CoZrGe (Cmc21) by hybrid DFT (HSE06) (remark: doubtful: the cell isn't fully relaxed) → volume per atom 15.5 Å³/atom
Al2NiCuRh2 (Fmm2) by DFT-PBEsol → volume per atom 15.1 Å³/atom
CaRuCoSi2 (I-4m2) by DFT (r2SCAN) → volume per atom 15.9 Å³/atom
ordered Sn0.25Si0.25Ge0.5 (Imm2) by DFT-PBEsol → volume per atom 24.8 Å³/atom
Al3Fe5 (Cmmm) by PET-OMat-S (machine-learned potential) → volume per atom 11.6 Å³/atom
V2NbS6 (P-31m) by rVV10 → volume per atom 18.6 Å³/atom
Zn4AgCu3Li (Imm2) by r2SCAN+SOC → volume per atom 13.2 Å³/atom
Au2RhIr3La4 (Cm) by DFT (r2SCAN) → volume per atom 23.5 Å³/atom
Ga2Mn2Sc2C (C2/m) by DFT (r2SCAN) → volume per atom 14.4 Å³/atom
Ni3Ru3Co (Imm2) by DFT (r2SCAN) → volume per atom 12.0 Å³/atom
ordered MoS1.5Se0.5 (Pmc21) by HSE06+D3 → volume per atom 18.3 Å³/atom
Ni4Pd (C2/m) by PET-OMat-S (machine-learned potential) → volume per atom 11.8 Å³/atom
Ga6AgSr (P4/mmm) by hybrid DFT (HSE06) → volume per atom 20.6 Å³/atom
NbWS2Te2 (Cm) by r2SCAN+D3(BJ)-ATM → volume per atom 22.8 Å³/atom
TiHf2SiC4 (P3m1) by MACE-MPA-0 (machine-learned potential) (remark: doubtful: it relaxed to a cell whose proportions differ from the given one's by over 8%) → volume per atom 13.7 Å³/atom
CdHg6SeTe4S2 (Cm) by DFT-PBEsol → volume per atom 30.7 Å³/atom
SnPd2Ag3 (C2) by DFT (r2SCAN) → volume per atom 17.1 Å³/atom
ordered Cd0.2Hg0.8Se0.4Te0.6 (Cm) by Stillinger-Weber (force field) → volume per atom 31.5 Å³/atom
ZrHf2C3 (I4/mmm) by DFT-PBEsol → volume per atom 12.4 Å³/atom
AgSr2 (C2/m) by DFT (r2SCAN) → volume per atom 39.9 Å³/atom
Ta4HfC3N (Cm) by SG4 → volume per atom 12.1 Å³/atom
OsSr2H6 (Fm-3m) by r2SCAN+SOC → volume per atom 12.3 Å³/atom
Cu6Zn5Al (Cmmm) by r2SCAN+rVV10 → volume per atom 12.3 Å³/atom
Ir2MnHf3 (P4/mmm) by PET-OMat-S (machine-learned potential) → volume per atom 17.0 Å³/atom